First-principles data

Compound; Space group; System; Theory; Remark; Result
α-quartz SiO2(0001) with 9.7 geminal silanols per nm²; -; etch step (*O)2SiF2 + H2O(g) + H2O(g) → (*O)SiF2(OH) + *OH + H2O(g) (H2O breaking the Si-O back bond, with a second H2O as the proton's relay), 1.44 nm² cell; transition-state theory on HSE06-D3(BJ)//r2SCAN+rVV10; r2SCAN+rVV10 missed its lab check on barriers; "log10 of the rate constant in s⁻¹ for reaction from the adsorbed state at 25 °C -14.7; log10 of the rate constant in s⁻¹ for reaction from the adsorbed state at 250 °C -4.3; log10 of the rate constant in s⁻¹ for reaction from the adsorbed state at 600 °C 1.1"
orthorhombic nickel monosilicide; Pnma; Ag dopant on a Ni site (AgNi); GGA-PBEsol; not checked against measurements; "E_f − E_f,min for Ag sites, Ni-rich limit bounded by zero native defect formation energy 1.93 eV; E_f − E_f,min for Ag sites, Si-rich limit bounded by zero native defect formation energy 0.00 eV; E_f − E_f,min for Ag sites at mid-range chemical potentials 0.00 eV"
SiO2/Si(110) (model 2); -; Si dangling bond (backed by three Si, a centre of the Pb family) near the interface, 1.2 Å from interface 1 on the Si side; HISS; "one site in one model; shallow levels aren't counted"; "equilibrium charge state at EF = E_VBM of Si 1 e; stable charge state with the Fermi level at the conduction band minimum of Si -1 e"
bare Mo(110); -; "H2 adsorbed on a full inhibitor layer of ethanol (bound by EtOH → C2H5O* + ½ H2; 5.9 per nm²), 1.54 nm² cell"; r2SCAN+rVV10; the reference surface relaxed to a lower form; "Δμ per cell on adsorption (positive for positive end outward) -0.01 e Å; ΔWF upon adsorption 0.01 eV; ΔE_ZPE of adsorption 0.03 eV; harmonic adsorption entropy at 250 °C and 1 bar -51 J/(mol K)"
wurtzite AlN with Mg on 12.5% of the cation sites and compensating vacancies on 4.17% of the N sites; -; fully relaxed, single Al42Mg6N46 SQS, single domain; r2SCAN+rVV10; this method missed its lab check; "33 component of the piezoelectric strain tensor d 7.9 pm/V; 31 component of the piezoelectric strain tensor d -3.1 pm/V; 15 component of the piezoelectric strain tensor d -3.4 pm/V; effective d33,f of a film clamped by its substrate, along c 5.78 pm/V"
beta-gallium oxide; -; Be dopant on a Ga site (BeGa), 4i site, CN = 4 (O), mean d = 1.85 Å; HSE; not checked against measurements; FWHM at 300 K of the luminescence from electron capture by a centre of charge 0 0.79 eV
MgO; Fm-3m; As on Mg's site; DD-RSH-CAM; -; "nearest-neighbour As–O distance, charge state +3 1.83 Å; off-centre displacement of the As atom at charge +3 0.00 Å; nearest-neighbour As–O distance, charge state +1 2.11 Å; off-centre displacement of the As atom at charge +1 0.01 Å; nearest-neighbour As–O distance, charge state 0 2.14 Å; off-centre displacement of the As atom at charge 0 0.01 Å"
H_i near the interfaces of the HfO2/SiO2/Si(110) stack; -; 2.7 Å into the amorphous SiO2 from interface 4, the lower (110) face of Si against SiO2, bonded to 1 O at charge +1, bonded to 1 H at charge -1; HSE; "one site in one model; a metastable level; the defect moves or rebonds away from this site; its depth differs with its charge; this method missed its lab check; includes rebonding"; "defect level for the vertical transition from charge 0 to +1, measured from the silicon valence band edge -0.13 eV; Franck-Condon relaxation energy in charge state +1 after the vertical transition from 0 1.01 eV; mass-weighted structural difference between the equilibrium geometries in charge states +1 and 0 4.8 amu^½ Å"